When SiO2 with a Pt3Pd overlayer is calculated with r2SCAN with HSE06 band edges (remark: a learned potential made the glass; doubtful), the Schottky barrier Φ_p is 4.20 eV.
We ran r2SCAN+rVV10 on SrPdPtBi2 [P21/m] and found that its incompressibility is 79 GPa.